DFT (LDA) run on tetragonal GeSi3 (P-4m2) finished: computed band gap Eg = 0.36 eV
HSEsol+SOC run on WSiC2 (P63mc) finished: computed band gap Eg = 0.00 eV
DFT-HSE06 run on cubic Sc4P3Se (Pm-3m) finished: computed band gap Eg = 0.00 eV
PBEsol+U run on BaCo2F6 (P-31m), +2.4% uniaxial strain along [11-20] finished: computed band gap Eg = 3.29 eV
DFT-HSE06 run on monoclinic La6SbPSe4 (C2/m) finished: computed band gap Eg = 0.00 eV
DFT-HSE06 run on rhombohedral Cd3HgS4 (R3m) finished: computed band gap Eg = 1.44 eV
DFT-HSE06 run on GeC (P63mc), on the lattice of SiC finished: computed band gap Eg = 3.19 eV
DFT-r2SCAN run on tetragonal Cu2InAlSe4 (I-4) finished: computed band gap Eg = 0.69 eV